rSCAN run on RuCo2Ni in No. 8, sheared by +0.75% between the [100] and [010] axes finished: net magnetization = 1.24 Bohr magnetons per atom
DFT (PBEsol) run on Ca2CuWO6 in No. 12, same cell size and shape as Sr2CuWO6 finished: net magnetization = 0.10 Bohr magnetons per atom
SCAN+rVV10 run on VPt3Se6Te2 in No. 156, ε_[11-20] = -2%, uniaxial finished: net magnetization = 0.14 Bohr magnetons per atom
LDA+U run on W2TiVO8 in No. 65 (remark: not the ground state) finished: net magnetization = 0.22 Bohr magnetons per atom
HSEsol run on In2MnZnF6 in No. 225, ε_[110] = -2%, uniaxial finished: net magnetization = 0.50 Bohr magnetons per atom
DFT (PBEsol) run on Ag3Ni3Al in No. 160, same cell size and shape as Ag3Cu3Al finished: net magnetization = 0.04 Bohr magnetons per atom
hybrid DFT (HSE06) run on CsAuMnTe2 in Cmme, spins 120° spiral finished: net magnetization = 0.00 Bohr magnetons per atom
hybrid DFT (HSE06) run on Cr2TaNbC4 in No. 65 finished: net magnetization = 0.65 Bohr magnetons per atom
hybrid DFT (HSE06) run on Ca2Ti2As2OCl2 in I4/mmm, +1.5% biaxial strain in the (001) plane, other dimensions held finished: net magnetization = 0.22 Bohr magnetons per atom
hybrid DFT (HSE06) run on ErCu2As2 in No. 164 finished: net magnetization = 0.58 Bohr magnetons per atom
HSE03 run on Mn5Pb2Al in I4/mmm (remark: doubtful: it relaxed to a cell whose proportions differ from the given one's by over 8%) finished: net magnetization = 2.67 Bohr magnetons per atom
DFT (PBEsol) run on AlB2-type CrB2 finished: net magnetization = 0.16 Bohr magnetons per atom
BEEF-vdW run on PtFe6Ni7 in No. 123, under 6 GPa finished: net magnetization = 1.45 Bohr magnetons per atom
hybrid DFT (HSE06) run on CrMnSe4 in No. 12 finished: net magnetization = 0.88 Bohr magnetons per atom
hybrid DFT (HSE06) run on Heusler MnCo2Ge, biaxially strained by +1.6% in the (001) plane finished: net magnetization = 1.34 Bohr magnetons per atom; vs expt.: unstrained MnCo2Ge (L21, Fm-3m): saturation moment per atom 1.28 μB (spontaneous magnetisation at 4.2 or 5 K)
MVS run on MnPb4 in No. 69 (remark: not the ground state) finished: net magnetization = 0.00 Bohr magnetons per atom
DFT (PBEsol) run on Pr2O3 in No. 164, biaxially strained by -2.4% in the (11-20) plane finished: net magnetization = 0.80 Bohr magnetons per atom
PBEsol+SOC run on RuFeCoGa in No. 129 finished: net magnetization = 1.03 Bohr magnetons per atom
DFT (LDA) run on Co5Ni in No. 65, ε_[100] = -0.8%, uniaxial finished: net magnetization = 1.43 Bohr magnetons per atom
DFT (PBEsol) run on Fe2Co5Ni5 in C2/m, +0.5% biaxial strain in the (010) plane finished: net magnetization = 1.37 Bohr magnetons per atom
DFT (r2SCAN) run on Pu2SOBr2 in P-4m2 finished: net magnetization = 1.67 Bohr magnetons per atom
DFT (PBEsol) run on MgMnCoPt in No. 111, biaxially strained by -1% in the (100) plane finished: net magnetization = 1.04 Bohr magnetons per atom
DFT (PBEsol) run on LaMn2GeSi in I4mm finished: net magnetization = 0.70 Bohr magnetons per atom
DFT (PBEsol) run on Fe2CoNi5 in No. 47 finished: net magnetization = 1.27 Bohr magnetons per atom